AM05 run on SrZnCdGeSi (C2) finished: density of states within about 0.4 eV of the Fermi level = 0.269 states/eV per atom